DFT results

clean Si(100)-p(2×2) with buckled dimers, N atom (bonded to 2 C and Zr; one of 2 alike) of intact adsorbed Zr(NEtMe)4, adsorbate coverage of 0.42 per nm²
functional: PBEsol ΔSCF on r2SCAN+rVV10 geometries
remark: not checked against measurements; partly dissociated, with a bond stretched by over 18%
N 1s core-level shift (CLS) referenced to N bonded to 2 C and Zr in a free Zr(NMeEt)4 molecule: 0.19 eV

amorphous In-Ga oxide (In:Ga = 1:1), O atom (bonded to 2 In and 1 Ga; 2.68 Å from the defect) at interstitial H (charge -1; as H on metal; nearest metals Ga at 1.5 Å, Ga at 1.7 Å, Ga at 2.9 Å, In at 3.0 Å and In at 3.3 Å)
functional: LAK on r2SCAN geometries
remark: such values missed their lab check; a learned potential made the glass; usually not the lowest form at this charge
electric quadrupole coupling constant C_Q of the O-17 nucleus: 3.86 MHz

polar Pca2₁ ZrO₂ with cation-site fractions of 9.38% Y and 9.38% V, stress-free, one Zr₂₆Y₃V₃O₆₄ SQS, homogeneous ferroelectric reversal, oxygen shifting across the cation planes via the Pbcm phase
functional: DFT (r2SCAN)
remark: not checked against measurements; the polar phase is strongly distorted
ferroelectric switching energy barrier: 117.4 meV per formula unit
energy of the switched state relative to the initial state, with the dopant sites unchanged: 9.9 meV per formula unit
½ΔP on switching, c-axis component: 84.2 μC/cm2

α-cristobalite SiO2(101) with 4.9 single silanols per nm², band of the bend of OH bonded to Hf and Si (mixed with the bend of OH bonded to Si; one mode per cell) at the reacting site after the step Hf-O-H* + AlMe3 → Hf-O-AlMe2* + CH4 (earlier: HfCl4 binds at O-H and loses Cl as HCl, then H2O replaces the grafted group's Cl with OH, releasing HCl (three times)), 1.6 nm² cell
functional: DFT-PBEsol
remark: not checked against measurements; the product may have lower forms
out-of-plane IR intensity per cell: 110 km/mol